ZrSnSe₂Te₂, freestanding sheet, +1.2% uniaxial strain along a shortest lattice vector
functional: GGA-PBEsol
in-plane transverse strain: -0.407 %

CdPb₅O₆, freestanding sheet, +1% uniaxial strain in its plane, at right angles to a shortest lattice vector
functional: GGA-PBEsol
in-plane transverse strain: -0.793 %

ordered MoSe₀.₅S₁.₅, freestanding sheet, -1.6% uniaxial strain along a shortest lattice vector
functional: GGA-PBEsol
in-plane transverse strain: 0.352 %

titanium nitride iodide, freestanding sheet, +2% uniaxial strain along a shortest lattice vector
functional: GGA-PBEsol
in-plane transverse strain: -0.478 %

As₄Se₄BrClI₂, freestanding sheet, +0.75% uniaxial strain along a shortest lattice vector
functional: GGA-PBEsol
in-plane transverse strain: -0.510 %

TaWS4, sheet, +1.5% uniaxial strain in its plane, at right angles to a shortest lattice vector
functional: GGA-PBEsol
in-plane transverse strain: -0.359 %

ZrPtS₂Se₂, freestanding sheet, +1.5% uniaxial strain in its plane, at right angles to a shortest lattice vector
functional: GGA-PBE
in-plane transverse strain: -0.266 %

VSnSe4, sheet, -1% uniaxial strain in its plane, at right angles to a shortest lattice vector
functional: GGA-PBEsol
in-plane transverse strain: 0.252 %

arsenic trisulfide, freestanding sheet, +1% uniaxial strain in its plane, at right angles to a shortest lattice vector
functional: GGA-PBEsol
in-plane transverse strain: -0.369 %

BiInSe₃, freestanding sheet, +3.6% uniaxial strain in its plane, at right angles to a shortest lattice vector
functional: GGA-PBE
in-plane transverse strain: -1.154 %

WMoS4, sheet, +0.5% uniaxial strain in its plane, at right angles to a shortest lattice vector
functional: GGA-PBEsol
in-plane transverse strain: -0.068 %

GeBiSbTe₄, freestanding sheet, +2% uniaxial strain in its plane, at right angles to a shortest lattice vector
functional: GGA-PBE
in-plane transverse strain: -0.372 %